Computed values

When a substrate-free (0001) slab of 6 cation planes cut from hexagonal La2O3 (space group P-3m1) (indexed on a 3.9 × 3.9 × 6.1 Å cell, 2×2 cell, bare, doped with 2 N for O and 1 O vacancy per 53 Å² cell, dopants in the second cation layer) is calculated with PBEsol on r2SCAN+rVV10 geometries (remark: the same calculation in r2SCAN+rVV10 missed its lab check), the E_seg relative to the film center (negative favors segregation) is 0.002 eV per N.